With DFT-r2SCAN, we obtain for MgCuZn2 (Cmmm) a density of states within about 0.2 eV of the Fermi level of 0.295 states/eV per atom, a mean Fermi velocity of 11.38 10⁵ m/s, a Drude plasma energy (mean over directions) of 9.064 eV and a resistivity times mean free path, ρλ (mean over directions) of 7.750 10⁻¹⁶ Ω m².
With vdW-DF, we obtain for HfSe (P-6m2) (on the lattice of TiSe) a density of states within about 0.2 eV of the Fermi level of 0.078 states/eV per atom.
With r2SCAN+rVV10, we obtain for Sr2Au3Ge (R-3m) a density of states within about 0.2 eV of the Fermi level of 0.374 states/eV per atom.
With HSEsol, we obtain for ordered K₁.₅Na₀.₅N₂Br (Cm, #8) (cell parameters taken from K₃NaN₄Cl₂) a density of states within about 0.2 eV of the Fermi level of 0.274 states/eV per atom.
Calculations on Ca2Au2AsSb (P3m1) with PBEsol+D3 yield a density of states within about 0.2 eV of the Fermi level of 0.055 states/eV per atom.
With rSCAN, we obtain for the Hf-Ir-Cu compound HfIrCu₂ (P4/mmm, #123) a density of states within about 0.2 eV of the Fermi level of 0.710 states/eV per atom and a mean Fermi velocity of 3.647 10⁵ m/s.
Calculations on B2 VRu (+4.5% strain along [111], no Poisson relaxation) with OFR2 yield a density of states within about 0.2 eV of the Fermi level of 1.754 states/eV per atom, a mean Fermi velocity of 2.786 10⁵ m/s, an energy relative to the unstrained cell of 30.70 meV/atom and a uniaxial stress, positive in tension of 15.56 GPa.
Calculations on RhAl3 (Pm-3n) with TPSS yield a density of states within about 0.2 eV of the Fermi level of 0.172 states/eV per atom and an energy relative to the P63/mmc structure of 18.63 meV/atom.
With HISS, we obtain for GaSi₂Ge (R3m, #160) a density of states within about 0.2 eV of the Fermi level of 0.319 states/eV per atom and a mean Fermi velocity of 11.94 10⁵ m/s.
With vdW-DF3-opt2, we obtain for cobalt silicide (CoSi) (C2/m, #12) a density of states within about 0.2 eV of the Fermi level of 0.734 states/eV per atom and a mean Fermi velocity of 3.516 10⁵ m/s.
Calculations on NbWSSe₃ (P3m1, #156) (8 GPa) with optB88-vdW yield a density of states within about 0.2 eV of the Fermi level of 0.473 states/eV per atom.
Calculations on Mo2P3 (P-6m2) (+2.25% biaxial strain in the (0001) plane) with revTPSS yield a density of states within about 0.2 eV of the Fermi level of 0.220 states/eV per atom, an energy relative to the unstrained cell of 12.22 meV/atom and a mean in-plane stress, positive in tension of 5.534 GPa.
Calculations on the Zn-Au-Sn compound ZnAu₂Sn (Fm3̄m, #225) with r2SCAN+rVV10 yield a density of states within about 0.2 eV of the Fermi level of 0.373 states/eV per atom and a mean Fermi velocity of 11.82 10⁵ m/s.
With DFT-HSE06, we obtain for the Zr-Ni-Cu-Al compound ZrNiCuAl (P6̄m2, #187) a density of states within about 0.2 eV of the Fermi level of 0.522 states/eV per atom.
Calculations on titanium aluminum hydride (TiAlH₆) (R3̄, #148) (cell parameters taken from CrAlH₆) with DFT (LDA) yield a density of states within about 0.2 eV of the Fermi level of 0.449 states/eV per atom, a spin polarisation near the Fermi level of 71.93 % and a largest spin moment on one atom of 0.493 μB.
With vdW-DF3-opt2, we obtain for GeSc2Se4 (R3m) a density of states within about 0.2 eV of the Fermi level of 0.157 states/eV per atom.
With DFT-r2SCAN, we obtain for RuB (P-6m2) a density of states within about 0.2 eV of the Fermi level of 0.260 states/eV per atom, a mean Fermi velocity of 7.050 10⁵ m/s, a shear modulus (Hill average) of 192.5 GPa, a Young's modulus (Hill average) of 482.1 GPa, an elastic constant C11 of 562.5 GPa and an elastic constant C12 of 191.0 GPa.
With DFT-PBEsol, we obtain for the Rh-Cu-Al compound Rh₂CuAl (Fm3̄m, #225) a density of states within about 0.2 eV of the Fermi level of 0.985 states/eV per atom and a mean Fermi velocity of 3.482 10⁵ m/s.
With DFT-r2SCAN, we obtain for LaRu₂GeSi (I4mm, #107) a density of states within about 0.2 eV of the Fermi level of 0.400 states/eV per atom, a Drude plasma energy (mean over directions) of 4.096 eV, a Drude plasma energy (in the basal plane) of 3.305 eV, a Drude plasma energy (along c) of 5.337 eV, a resistivity times mean free path, ρλ (mean over directions) of 17.04 10⁻¹⁶ Ω m² and a resistivity times mean free path, ρλ (in the basal plane) of 25.27 10⁻¹⁶ Ω m².
With DFT-r2SCAN, we obtain for AlBAsSb (Pmm2, #25) a density of states within about 0.2 eV of the Fermi level of 0.034 states/eV per atom.
Calculations on zirconium palladium silicide (ZrPdSi) (P6̄2m, #189) with DFT-r2SCAN yield a density of states within about 0.2 eV of the Fermi level of 0.406 states/eV per atom.
With DFT (LDA), we obtain for the Zn-Ag compound Zn₅Ag (P4/mmm, #123) a density of states within about 0.2 eV of the Fermi level of 0.318 states/eV per atom.
Calculations on Y2BiO2 (I4/mmm) (+2.4% biaxial strain in the (100) plane) with rev-vdW-DF2 yield a density of states within about 0.2 eV of the Fermi level of 0.124 states/eV per atom and a mean in-plane stress, positive in tension of 2.480 GPa.
Calculations on Mo2CrMn3 (R-3m) (+1% biaxial strain in the (0001) plane, other dimensions held) with BLYP yield a density of states within about 0.2 eV of the Fermi level of 1.569 states/eV per atom, an energy relative to the unstrained cell of 4.081 meV/atom and a mean in-plane stress, positive in tension of 5.193 GPa.
With DFT-HSE06, we obtain for the Sc-Ag-Pd-In compound ScAgPdIn (I4̄m2, #119) (cell parameters taken from ScIrPdIn) a density of states within about 0.2 eV of the Fermi level of 0.335 states/eV per atom and a mean Fermi velocity of 6.144 10⁵ m/s.
Calculations on Sc2NiAl (P4/mmm) with AM05 yield a density of states within about 0.2 eV of the Fermi level of 0.610 states/eV per atom and a mean Fermi velocity of 3.534 10⁵ m/s.
With HSE12, we obtain for Nb3Mo2Co (P4/mmm) a density of states within about 0.2 eV of the Fermi level of 0.467 states/eV per atom.
Calculations on L12 VRh₃ with SCAN yield a density of states within about 0.2 eV of the Fermi level of 0.509 states/eV per atom and a mean Fermi velocity of 5.232 10⁵ m/s.
With DFT-PBEsol, we obtain for barium cobalt platinum phosphide (BaCoPtP₂) (I4̄m2, #119) (cell parameters taken from BaCoNiP₂) a density of states within about 0.2 eV of the Fermi level of 0.661 states/eV per atom, a spin polarisation near the Fermi level of 14.49 % and a largest spin moment on one atom of 0.553 μB.
With vdW-DF2, we obtain for calcium iridium platinum oxide (CaIrPtO₆) (P312, #149) a density of states within about 0.2 eV of the Fermi level of 0.224 states/eV per atom, a spin polarisation near the Fermi level of -11.01 % and a largest spin moment on one atom of 1.210 μB.
Calculations on niobium zirconium nitride (NbZr₃N₄) (Pmmm, #47) (cell parameters taken from HfZr₃N₄) with DFT-PBEsol yield a density of states within about 0.2 eV of the Fermi level of 0.362 states/eV per atom.
With r2SCAN+SOC, we obtain for Au₂CuSbSe₄ (I4̄2m, #121) (1.5 GPa) a density of states within about 0.2 eV of the Fermi level of 0.413 states/eV per atom.